Computed values

germanium-silicon-tellurium glass (35 at.% Ge, 35 at.% Si and 30 at.% Te) | r2SCAN+rVV10 (remark: a learned potential made the glass) | dens.: 4.555 g/cm³ | E-modulus: 54.1 GPa | average CN: 3.41 | bond length averaged over all bonds: 2.494 Å | energy of formation: 0.114 eV per atom
gallium-germanium-antimony-tellurium glass (11 at.% Ga, 25 at.% Ge, 13 at.% Sb and 51 at.% Te) | a learned potential | dens.: 5.500 g/cm³ | atom density: 31.04 atoms/nm³ | mean coordination number (MCN): 3.132